formula, symmetry, case, functional, remark, isotropic ¹⁷O hyperfine coupling a [MHz], axial ¹⁷O hyperfine coupling b (A∥ = a + 2b) [MHz]
monoclinic HfO2, "P2_1/c, No. 14", "(W_Hf + Sc_Hf) complex, charge 0, spin 1/2, about C1 symmetry, nucleus: O with 1 W at 1.98 Å, 1 Hf at 2.06 Å and 1 Sc at 2.09 Å, 1.98 Å from the atom with the most spin", r2SCAN on HSE06 geometries, in a test radical the isotropic part was over 25% off the all-electron value, -2.21, -4.37